1. N2 Zr3 in Fddd: r2SCAN+rVV10 shear modulus 96 GPa, Young modulus 248 GPa
2. Sb4SiTe7 in P-3m1: r2SCAN+D4 shear modulus 22 GPa, Young modulus 52 GPa
3. As4 Fe4 Na1 Sr1 in Cmmm: r²SCAN shear modulus 22 GPa, Young modulus 57 GPa
4. Ag1 Cs3 Eu4 Mo8 O32 in C2: r²SCAN shear modulus 13 GPa, Young modulus 34 GPa